r²SCAN+D3(BJ) run on ScSiSe3 (P-31m) (remark: doubtful) finished: mean electron mass = 0.93 m_e